Calculated properties

With PBE0-D3(BJ)/SMD//B3LYP-D4, we obtain for the aqueous cleavage of the Ti-N bond of Ti(OH)3-NHTi(OH)3 (a cluster model of the oxidised surface of a nitride of Ti) by HO2⁻ (keeping its O-O bond) (3 further explicit waters, etchant at 1 mol/L, a path on which the metal first binds the new group) (remark: this method missed its lab check; includes the metal's uptake of water; the metal may hold too few waters; forms with a further bridge, which can be much lower, were left out) a relative Gibbs energy of TS4 (Ti-N bond breaking, 25 °C, separated reactants set to zero) of -76.6 kJ/mol and a ΔG_PC relative to isolated reactants (T = 25 °C) of -156.6 kJ/mol.

Calculations on NH3-assisted hydrolysis of the Si–N bond in the silicon nitride cluster model Si(NH2)F2-N(SiH3)2 in aqueous solution (explicit solvation by 3 further H2O, 1 mol dm⁻³ etchant, by an associative mechanism) with ωB97M-V/SMD//B3LYP-D4 (remark: this method missed its lab check) yield a Gibbs free energy of TS4 (Si–O bond formation) relative to the separated reactants at 25 °C of 2.0 kJ/mol, a Gibbs free energy of the fourth intermediate (adduct) relative to the separated reactants at 25 °C of -19.7 kJ/mol, a Gibbs energy change from the separated reactants to the fifth intermediate (adduct) at 25 °C of -35.4 kJ/mol, a G(TS6) − G(separated reactants), H transfer, 25 °C of -6.9 kJ/mol, a free energy of the sixth intermediate, an adduct, with respect to the isolated reactants at 25 °C of -19.6 kJ/mol and a ΔG_rel(TS7) vs. separated reactants, Si-N dissociation, 25 °C of -11.1 kJ/mol.

With LC-ωPBE-D3(BJ)/SMD//B3LYP-D4, we obtain for Si-O bond breaking by aqueous F⁻ etchant in the SiF3-OAl(OH)2(H2O) cluster model of Al silicate (explicit solvation by 3 further H2O, 1 mol dm⁻³ etchant, by an associative mechanism) (remark: this method missed its lab check; in ωB97M-V/SMD it lies below a neighboring minimum, so is no barrier from that side; includes the metal's uptake of water; the metal may hold too few waters; forms with a further bridge, which can be much lower, were left out) a ΔG(TS4) vs. separated reactants (H transfer, 25 °C) of -23.1 kJ/mol.

With LC-ωPBE-D3(BJ)/SMD//B3LYP-D4, we obtain for Si-N bond breaking by HF(aq) in SiCN modeled as a SiF3-NHSi(CH3)3 cluster (explicit solvation by 3 further H2O, 1 mol dm⁻³ etchant, by an associative mechanism) (remark: this method missed its lab check) a G_TS4 − ΣG(isolated reactants) at 25 °C (cleavage of the Si–N bond and transfer of H) of 16.2 kJ/mol and a ΔG_PC relative to isolated reactants (T = 25 °C) of -75.6 kJ/mol.

Calculations on F⁻-promoted Si–O bond hydrolysis of the SiO2 cluster model SiF3-OSi(OH)3 in water (explicit solvation by 3 further H2O, 1 mol dm⁻³ etchant, by an associative mechanism) with r2SCAN-D4/SMD//B3LYP-D4 (remark: this method missed its lab check; in ωB97M-V/SMD it lies below a neighboring minimum, so is no barrier from that side) yield a relative Gibbs energy of TS4 (Si-O bond breaking, 25 °C, separated reactants set to zero) of -0.3 kJ/mol.

With ωB97M-V/SMD//B3LYP-D4, we obtain for the aqueous cleavage of the Si-O bond of SiF-O at a corner of the cube Si8O12, whose other corners bear H (a cluster model of SiO2) by HF2⁻ (3 further explicit waters, etchant at 1 mol/L, associative path) (remark: this method missed its lab check) a relative Gibbs energy of TS4 (Si-O bond breaking, 25 °C, separated reactants set to zero) of 19.9 kJ/mol and a ΔG_PC relative to isolated reactants (T = 25 °C) of -4.3 kJ/mol.

Calculations on H3PO4-mediated hydrolytic scission of the Si–O bond in aqueous SiF3-OAl(OH)2(H2O) (a molecular model of aluminum silicate) (explicit solvation by 3 further H2O, 1 mol dm⁻³ etchant, by an associative mechanism) with LC-ωPBE-D3(BJ)/SMD//B3LYP-D4 (remark: this method missed its lab check; includes the metal's uptake of water; the metal may hold too few waters; forms with a further bridge, which can be much lower, were left out) yield a relative Gibbs energy of TS4 (Si-O bond breaking, 25 °C, separated reactants set to zero) of 8.0 kJ/mol and a ΔG_PC relative to isolated reactants (T = 25 °C) of -36.9 kJ/mol.

Calculations on Si-O bond breaking by aqueous F⁻ etchant in the SiF3-OSn(OH)3 cluster model of Sn silicate (explicit solvation by 3 further H2O, 1 mol dm⁻³ etchant, by an associative mechanism) with r2SCAN-D4/SMD//B3LYP-D4 (remark: this method missed its lab check; in ωB97M-V/SMD it lies below a neighboring minimum, so is no barrier from that side; includes the metal's uptake of water; the metal may hold too few waters; forms with a further bridge, which can be much lower, were left out) yield a ΔG(TS4) vs. separated reactants (H transfer, 25 °C) of -87.2 kJ/mol.

Calculations on the aqueous cleavage of the Ge-O bond of Ge(OH)3-OSiH3 (a cluster model of SiGe's oxide) by oxalic acid (explicit solvation by 3 further H2O, 1 mol dm⁻³ etchant, by an associative mechanism) with ωB97M-V/C-PCM//B3LYP-D4 (remark: this method missed its lab check; in ωB97M-V/SMD it lies below a neighboring minimum, so is no barrier from that side) yield a ΔG(TS4) vs. separated reactants (H transfer, 25 °C) of 14.1 kJ/mol and a G(TS6) − G(separated reactants), H transfer, 25 °C of 35.0 kJ/mol.

With ωB97M-V/SMD//B3LYP-D4, we obtain for the cleavage of the Si–O bond in the Ti silicate model cluster SiF3-OTi(OH)3 by aqueous OH⁻ (explicit solvation by 3 further H2O, 1 mol dm⁻³ etchant, by an associative mechanism) (remark: this method missed its lab check; includes the metal's uptake of water; the metal may hold too few waters; forms with a further bridge, which can be much lower, were left out) a relative Gibbs energy of TS4 (Si-O bond breaking, 25 °C, separated reactants set to zero) of -15.9 kJ/mol and a ΔG_PC relative to isolated reactants (T = 25 °C) of -54.7 kJ/mol.

Calculations on the aqueous cleavage of the Si-O bond of Si(OSiH3)3-OH (a cluster model of SiO2) by water (helped by H2PO4⁻) (3 further explicit waters, etchant at 1 mol/L, associative path) with ωB97M-V/SMD//B3LYP-D4 (remark: this method missed its lab check) yield a relative Gibbs energy of TS4 (Si-O bond breaking, 25 °C, separated reactants set to zero) of 54.4 kJ/mol and a ΔG_PC relative to isolated reactants (T = 25 °C) of 22.0 kJ/mol.

With LC-ωPBE-D3(BJ)/SMD//B3LYP-D4, we obtain for the cleavage of the B–O bond in the borosilicate glass model cluster B(OH)2-OSi(OH)3 by aqueous HF (1 extra explicit H2O, 1 M etchant, associative mechanism) (remark: this method missed its lab check; in ωB97M-V/SMD it lies below a neighboring minimum, so is no barrier from that side) a relative Gibbs energy of TS4 (B-O bond breaking, 25 °C, separated reactants set to zero) of 43.6 kJ/mol.

With ωB97M-V/SMD//B3LYP-D4, we obtain for the breaking of the Si-N bond by OH⁻(aq) in SiN_x modeled as the cluster Si(NH2)2(OH)-NHSiH3 (explicit solvation by 6 further H2O, 1 mol dm⁻³ etchant, by an associative mechanism) (remark: this method missed its lab check) a ΔG(TS4) vs. separated reactants (H transfer, 25 °C) of 29.8 kJ/mol, a Gibbs free energy of the fourth intermediate (adduct) relative to the separated reactants at 25 °C of 20.6 kJ/mol, a Gibbs energy of the fifth transition state relative to the separated reactants, Si-N breaks and H transfer, 25 °C of 21.3 kJ/mol and a ΔG_PC relative to isolated reactants (T = 25 °C) of -32.0 kJ/mol.

Calculations on Ti-O bond scission in Ti(OSiH3)2(OH)-OSiH3 (Ti silicate cluster model) by H2O2 in water without O-O bond cleavage (explicit solvation by 3 further H2O, 1 mol dm⁻³ etchant, mechanism in which the metal first coordinates the new ligand) with ωB97M-V/C-PCM//B3LYP-D4 (remark: this method missed its lab check; in ωB97M-V/SMD it lies below a neighboring minimum, so is no barrier from that side; includes the metal's uptake of water; the metal may hold too few waters; forms with a further bridge, which can be much lower, were left out) yield a ΔG(TS4) vs. separated reactants (H transfer, 25 °C) of 19.0 kJ/mol.

Calculations on the aqueous cleavage of the In-O bond of InF2(H2O)-OIn(OH)2(H2O) (a cluster model of In2O3) by HF2⁻ (3 further explicit waters, etchant at 1 mol/L, a path on which the metal first binds the new group) with ωB97M-V/SMD//B3LYP-D4 (remark: this method missed its lab check; includes the metal's uptake of water; the metal may hold too few waters; forms with a further bridge, which can be much lower, were left out) yield a relative Gibbs energy of TS4 (In-O bond breaking, 25 °C, separated reactants set to zero) of -57.8 kJ/mol and a ΔG_PC relative to isolated reactants (T = 25 °C) of -76.5 kJ/mol.

With r2SCAN-D4/SMD//B3LYP-D4, we obtain for H2SO4-assisted hydrolysis of the Si–N bond in the silicon nitride cluster model SiF3-NHSiH3 in aqueous solution (3 extra explicit H2O, [preassociated etchant] = 1 M, associative mechanism) (remark: this method missed its lab check) a G_TS4 − ΣG(isolated reactants) at 25 °C (cleavage of the Si–O bond and transfer of H) of 7.8 kJ/mol and a Gibbs free energy of the fourth intermediate (adduct) relative to the separated reactants at 25 °C of -18.1 kJ/mol.

Calculations on Si–Si bond cleavage in the silicon cluster model SiH2(OH)-SiH3 by HF2⁻ in the presence of NH4⁺ in aqueous solution (3 extra explicit H2O, [preassociated etchant] = 1 M, associative mechanism) with DLPNO-CCSD(T)/CBS//B3LYP-D4 plus ωB97M-V/SMD solvation (remark: this method missed its lab check; in ωB97M-V/SMD it lies below a neighboring minimum, so is no barrier from that side) yield a ΔG(TS4) vs. separated reactants (H transfer, 25 °C) of 49.5 kJ/mol.

With r2SCAN-D4/SMD//B3LYP-D4, we obtain for In-O bond scission in In(OH)2(H2O)-OSi(OH)3 (In silicate cluster model) by H2O2 in water without O-O bond cleavage (explicit solvation by 3 further H2O, 1 mol dm⁻³ etchant, mechanism in which the metal first coordinates the new ligand) (remark: this method missed its lab check; a structure keeps a stray imaginary mode; includes the metal's uptake of water; the metal may hold too few waters; forms with a further bridge, which can be much lower, were left out) a relative Gibbs energy of TS4 (In-O bond breaking, 25 °C, separated reactants set to zero) of -10.4 kJ/mol.